α-cristobalite SiO2(101) slab with 4.9 single Si–OH groups per square nanometer of surface, reaction O-Sn(NMe2)3* + H2S → O-Sn(NMe2)2(SH)* + HNMe2 (co-reactant's ligand exchange; following O-H* + Sn(NMe2)4 → O-Sn(NMe2)3* + HNMe2; the grafted Sn is bonded to one O of the surface), 1.63 nm² cell; transition-state theory on HSE06-D3(BJ)//r2SCAN+rVV10 with a ωB97M-V cluster correction (remark: r2SCAN+rVV10 missed its lab check on barriers); log10 of the rate of crossing the barrier in s⁻¹ (from the gas at 1 Torr, per free site, 100 °C) 3.3; log10 of the rate of crossing the barrier in s⁻¹ (from the gas at 1 Torr, per free site, 200 °C) 2.9; log10 of the rate of crossing the barrier in s⁻¹ (from the gas at 1 Torr, per free site, 300 °C) 2.6; log10 of the rate of crossing the barrier in s⁻¹ (from the gas at 1 Torr, per free site, 400 °C) 2.4; log10 of the rate constant of crossing the barrier in s⁻¹ (from an intermediate, 100 °C) 9.2; log10 of the rate constant of crossing the barrier in s⁻¹ (from an intermediate, 200 °C) 9.9
wurtzite AlN [P63mc], Sr on Al's site, charge 0, spin 1/2, about Cs symmetry, nucleus: Al with 4 N at 1.85 to 1.90 Å, 1.9 Å from the atom with the most spin, mean of 2 alike; DD-PBE0 on HSE06 geometries (remark: the isotropic part lacks core polarization); isotropic ²⁷Al hyperfine coupling a -25.7 MHz; axial ²⁷Al hyperfine coupling b (A∥ = a + 2b) 0.69 MHz
Mn occupying the Al sublattice at the Σ9 (221)[1-10] symmetric tilt boundary of CsCl-structured NiAl, 1.35 solute atoms per nm²; DFT-r2SCAN (remark: not checked against measurements; a lower structure may exist); segregation energy from the same sort of site in bulk NiAl (negative if bound) (most stable site) -0.16 eV
O3≡Si• dangling bond near the SiO2/Si0.5Ge0.5(001) interface, with the Si0.5Ge0.5 pseudomorphically strained to Si, 3.6 Å into the amorphous SiO2 from interface 2, total charge 0, reaction: Si• + HF → Si-F + H; HISS (remark: one path at one site in one model; not checked against measurements); reaction energy from separated reactants to separated products -1.14 eV
MgZn7Se8 [F-43m], Au on Mg's site, an ordered alloy; DFT-HSE06; distance from the Au atom to its nearest neighbour, Se (charge +1) 2.50 Å; displacement of the Au atom from the lattice site (charge +1) 0.14 Å; distance from the Au atom to its nearest neighbour, Se (charge 0) 2.52 Å; displacement of the Au atom from the lattice site (charge 0) 0.07 Å; distance from the Au atom to its nearest neighbour, Se (charge -1) 2.52 Å; displacement of the Au atom from the lattice site (charge -1) 0.09 Å
Si_2O≡Si dangling bond near the Si(001)/Al2O3 interface, 0.6 Å into the Si from interface 2, the lower (001) face of Si against Al2O3, total charge 0, reaction: Si-H + H2O → Si-OH + H2; HSE06 + transition-state theory with a kT/h prefactor (remark: one path at one site in one model; not checked against measurements); log10 of the zero-point-corrected forward rate per second (at 125 °C) -3.9; log10 of the zero-point-corrected forward rate per second (at 400 °C) 3.2; log10 of the zero-point-corrected reverse rate per second (at 125 °C) -8.5; log10 of the zero-point-corrected reverse rate per second (at 400 °C) 0.4
antipolar orthorhombic (Pbca) ZrO2 co-doped with 6.25 cat.% Zn and 6.25 cat.% Mo, stress-free, one quasi-random Zr28Zn2Mo2O64 cell; r2SCAN+rVV10 (remark: not checked against measurements); energy relative to the polar Pca21 phase -4.2 meV per formula unit
silicon nitride wet-etch step in which water, aided by H3PO4, cleaves the Si-N bond of the model cluster Si(NH2)3-N(SiH3)2 in aqueous solution, 3 further explicit waters, etchant at 1 mol/L, associative path; ωB97M-V/C-PCM//B3LYP-D4 (remark: this method missed its lab check; the change with temperature is unreliable; probably overstates the barrier, as another protonated group would leave first; another of the molecules may react from a side branch more easily; ωB97M-V's Si-N barriers are far below those from measured etch rates); log10 of the Eyring rate per bond in s⁻¹ (80 °C, 1 mol/L of etchant) 1.0; log10 of the Eyring rate per bond in s⁻¹ (160 °C, 1 mol/L of etchant) 3.2
amorphous ternary oxide containing indium and gallium in a mole ratio of 1 to 5, 13 non-hydroxyl O atoms (those within 4 Å of the defect) at interstitial H (charge -1; as a hydroxyl; nearest metals Ga at 2.5 Å, Ga at 2.5 Å, Ga at 2.6 Å, Ga at 2.6 Å and Ga at 2.9 Å); DFT-r2SCAN (remark: not checked against measurements; a learned potential made the glass; metals trap two of the electrons, and in HSE06 such forms are almost never as stable as charge +1; includes a lasting rearrangement of the glass; without the cell's charged background, about 0.2 eV higher per unit of positive charge); mean initial-state O 1s binding-energy shift (relative to the same atoms without the defect) -0.07 eV
complex of ReHCl4 with BH2Cl formed when ReCl5 and BH3 exchange ligands in the gas phase, triplet; ωB97X-D3(BJ); Cl-B Mayer bond order (additional bond between the two reactants) 0.87; total Hirshfeld charge on the first reactant's atoms 0.00 e; net spin population on the first reactant's atoms 1.99
melt-quenched amorphous InGaZnO4 (quench rate 3 K/ps), O atom (neighbours Ga at 1.82 Å (which has 4 O), Ga at 2.07 Å (4 O), In at 2.12 Å (6 O); 3.53 Å from the defect) at an O vacancy holding one H (charge -1; as H on metal; the missing O was bonded to 1 In, 1 Ga and 2 Zn; nearest metals Zn at 1.3 Å, Ga at 1.9 Å, Zn at 1.9 Å, In at 2.6 Å and Ga at 3.2 Å); HSE06 on r2SCAN geometries (remark: such values missed their lab check; a learned potential made the glass; it may ionize in a larger cell; metals trap two of the electrons, and in HSE06 such forms are almost never as stable as charge +1); quadrupole coupling C_Q of ¹⁷O 1.92 MHz; field-gradient asymmetry η 0.22
TiBaO3 [#99], tetragonal perovskite structure, in shear on (010) along [101], other stresses relaxed; DFT-r2SCAN (remark: in r2SCAN the structure is unstable, or nearly so, even before it's strained; the structure may change to another form before the highest stress; past the peak, where the crystal may have given way); distance between the Ti-O neighbours that the load stretches most (at 36.8% shear strain) 4.268 Å
elementary step SiH3CH3* → SiH2CH3* + H* on NiSi(111) (Ni/Si termination, CH3 precoverage 5.2 nm⁻²), 1.16 nm² cell; RPBE//rev-vdW-DF2 (remark: DFT didn't follow the whole path; the reactant is unbound in this method, so this means little); activation barrier from the adsorbed reactant 1.10 eV
amorphous ternary oxide containing indium and zinc in a mole ratio of 5 to 1, In atom (bonded to 5 O; 3.02 Å from the defect) at interstitial H (charge +1; as a hydroxyl; nearest metals Zn at 2.5 Å, Zn at 2.5 Å, In at 2.7 Å, In at 2.7 Å and In at 2.8 Å); DFT-r2SCAN (remark: such values missed their lab check, which had only other elements; a learned potential made the glass); quadrupole coupling C_Q of ¹¹⁵In -243 MHz; field-gradient asymmetry η 0.56
one Nb atom on a free-standing 1H-WS2 sheet with an O impurity on one S site of the upper surface; r2SCAN+rVV10 (remark: this method missed its lab check; a lower state that displaces an atom of the sheet isn't counted); binding energy (at its deepest site, against the free atom, positive if bound) 2.52 eV; energy relative to bulk Nb (at its deepest site) 4.25 eV; energy relative to an adatom on the pristine sheet (at its deepest site) -0.45 eV
amorphous multicomponent oxide with In, Ga and Zn cations in a mole ratio of 2:3:1, O atom (bonded to 2 In and 1 Ga at 1.81 to 2.10 Å), defect-free, quenched sample 3; r2SCAN with semicore states (remark: such values missed their lab check; a learned potential made the glass); quadrupole coupling C_Q of ¹⁷O 5.65 MHz